Hg3SSe2 [P3m1], +2% uniaxial strain along [0001] / GAM / mean atomic volume: 32 Å³/atom
CoPd$_2$NiGe$_8$ [C2] / PBEsol / mean atomic volume: 16 Å³/atom
caesium diuranate [C2/m] / LDA / mean atomic volume: 19 Å³/atom
Co7Ru [I4/mmm] / PBEsol (remark: doubtful: it relaxed to a cell whose proportions differ from the given one's by over 8%) / mean atomic volume: 11 Å³/atom
W$_3$Pb [Pm$\bar{3}$n] / r2SCAN+rVV10 / mean atomic volume: 17 Å³/atom
NiCo$_4$Ge$_2$ [R$\bar{3}$m], -1.5% biaxial strain in the (0001) plane / r2SCAN (remark: doubtful) / mean atomic volume: 12 Å³/atom
Ni$_4$Ag$_3$In$_3$ [P2/m] / r2SCAN / mean atomic volume: 17 Å³/atom
Ba2PbBr3I3 [P3] / PBEsol / mean atomic volume: 34 Å³/atom
V$_{10}$MnCuSi$_4$ [I$\bar{4}$2m], at 5 GPa / PBEsol / mean atomic volume: 12 Å³/atom
ZrSn$_2$Se$_6$ [P$\bar{3}$1c] / r2SCAN+D3(BJ) / mean atomic volume: 26 Å³/atom
Cs$_2$BeSi [Cmcm] / PBEsol / mean atomic volume: 33 Å³/atom
In$_3$Te$_4$ [R$\bar{3}$m], +1.5% uniaxial strain along [0001] / r2SCAN+D3(BJ) / mean atomic volume: 31 Å³/atom